Simulation summary

Crystal & Symmetry & Case & Method & Remark & Result & lab value \\
\hline
Sn₆Ag₂AuPd & P2 & - & MACE-MPA-0 (machine-learned potential) & - & volume 23.9 Å³/atom & - \\
AlCoFe & I4mm & - & DFT (r2SCAN) & - & calculated band gap 0.00 eV & - \\
NiAgBr6 & C2/m & on the lattice of PdAgBr6 & optB88-vdW & - & density of states within about 0.2 eV of the Fermi level 0.765 states/eV per atom & - \\
C3H6N6O5 & P21/c & - & r2SCAN+D3(BJ) & doubtful & hole mass (harmonic mean over directions) 7.149 m_e & - \\
H₂MgF₄ & C2/m & - & rev-vdW-DF2 & - & hole mass (harmonic mean over directions) 3.086 m_e & - \\
Pt₂VSnSe₈ & P2/m & - & r2SCAN+rVV10 & - & density of states within about 0.4 eV of the Fermi level 0.290 states/eV per atom; spin polarisation near the Fermi level 43.10 %; largest spin moment on one atom 1.617 μB & - \\
NbScF₈ & Amm2 & - & r2SCAN+D3(BJ) & - & onset of strong absorption (10 per μm) 5.513 eV; reflectance at 589 nm 7.053 %; refractive index at 589 nm 1.723; extinction coefficient at 589 nm 0.000; refractive index at 193 nm 2.256; extinction coefficient at 193 nm 0.293 & - \\
Co₃RuMo₂ & R3̄m & - & PET-OMat-S (machine-learned potential) & - & shear modulus (Hill average) 118.0 GPa; Young's modulus (Hill average) 302.9 GPa; elastic constant C11 388.5 GPa; elastic constant C12 149.9 GPa; elastic constant C13 155.9 GPa; elastic constant C33 400.7 GPa & - \\
Ir3Ni4 & C2/m & - & PET-OMat-S (machine-learned potential) & - & volume 12.4 Å³/atom & - \\
SrKGeO₃F & P6̄m2 & - & vdW-DF & doubtful & hole mass (harmonic mean over directions) 1.562 m_e & - \\
Nb₂VCr₂N₅ & P1̄ & atomic ordering with P1̄ symmetry & DFT (PBEsol) & doubtful & volume 9.3 Å³/atom & - \\
AcLi₂NaP₂ & P3̄m1 & uniaxial strain ∥ [0001]: +1.6% & DFT (r2SCAN) & doubtful: the cell may not be fully relaxed & calculated band gap 1.24 eV & - \\
CdZnRb₂As₂ & P4̄m2 & - & M06-SX & - & calculated smallest direct gap 0.677 eV & - \\
NiLiO₆I & P312 & - & LDA+U & doubtful & hole mass (harmonic mean over directions) 2.421 m_e & - \\
cadmium titanium oxide & Pnma & - & GW (G0W0@PBE) & - & onset of strong absorption (10 per μm) 4.024 eV; reflectance at 589 nm 17.60 %; refractive index at 589 nm 2.445; extinction coefficient at 589 nm 0.000; refractive index at 193 nm 1.812; extinction coefficient at 193 nm 1.098 & - \\
ScB₄P₅ & I4̄ & - & DFT (r2SCAN) & - & electron effective mass 0.60 m_e & - \\
trirutile lithium hexafluorotitanate & - & (100) plane strained biaxially by +1.6% & evGW0@r2SCAN & - & calculated smallest direct gap 9.554 eV & - \\
IrMnO₄ & Pmc2₁ & - & HSE06+D3(BJ) & doubtful & largest spin moment on one atom 3.255 μB & - \\
Sn₃CdPb₂S₆ & C2/m & uniaxial strain ∥ [100]: -1% & DFT (PBEsol) & - & volume 23.8 Å³/atom & - \\
chalcopyrite magnesium germanium phosphide & - & - & hybrid DFT (HSE06) & - & lattice constant a 5.754 Å; lattice constant c 10.61 Å; density 3.005 g/cm³; mean distance to the nearest neighbour 2.380 Å; shortest distance from P to its first shell of neighbours 2.328 Å; longest distance from P to its first shell of neighbours 2.537 Å & MgGeP2 (sphalerite, F-43m): density = 2.92 g/cm³ (298 K, X-ray) \\
UAu2Sn & R-3m & +2.25% uniaxial strain along [1-100] & DFT (PBEsol) & - & calculated band gap 0.00 eV & - \\
Ti₂HfS₂Se₄ & P3m1 & - & DFT-LDA & doubtful: it includes the strain energy of another functional's geometry & formation energy -1.30 eV/atom & - \\
InScY₂N₄ & Fmmm & - & PET-OMat-S (machine-learned potential) & - & transverse speed of sound in a polycrystal 4.130 km/s; elastic Debye temperature 572.1 K & - \\
Sb₂GaP₂As & Immm & at a pressure of 10 GPa & DFT (r2SCAN) & - & lattice constant a 3.764 Å; lattice constant b 5.325 Å; lattice constant c 11.36 Å; density 6.567 g/cm³; mean distance to the nearest neighbour 2.622 Å; mean distance from the Sb site to its 6 nearest neighbours 2.703 Å & - \\
Y3GaSe4S2 & P1 & - & hybrid DFT (HSE06) & - & calculated smallest direct gap 2.567 eV & - \\
Pd4NiAgIn6 & I4/mmm & - & DFT (r2SCAN) & - & calculated band gap 0.00 eV & - \\
ZnCu₂Sc₃ & P4/mmm & - & DFT (PBEsol) & - & bulk modulus 93 GPa & - \\
n-butane (C₄H₁₀) & - & at a pressure of 4 GPa & HSE06+D3 & doubtful & hole mass (harmonic mean over directions) 1.744 m_e & - \\
Si₂CO₆ & C222 & - & SCAN & - & calculated smallest direct gap 6.747 eV & - \\
BeSn₂Pb₃Te₆ & C2/m & - & MACE-MPA-0 (machine-learned potential) & without LO-TO splitting & highest zone-center phonon 477 cm-1 & - \\
Sr₄PBiSe & I4mm & - & DFT (r2SCAN) & - & formation energy -1.24 eV/atom & - \\
TaTi₂C & P6₃/mmc & - & hybrid DFT (HSE06) & - & density of states within about 0.2 eV of the Fermi level 0.645 states/eV per atom & - \\